First-principles data

* Sc4BiTe2Se [P2/m], Sb substituting for Bi, 1 in 4: BEEF-vdW near-Fermi-level density of states (DOS, window half-width ≈ 0.4 eV) 0.624 states/eV per atom
* SbSeO, 2D sheet: mBEEF electron affinity χ 3.6 eV
* orthorhombic FeCo4Pt5 [Pmmm, #47]: HSE06 net spin moment 1.4 μB per atom
* AuSbS2 [P-1], (100) surface, 10.7 Å film: HSE12 electron affinity χ 3.9 eV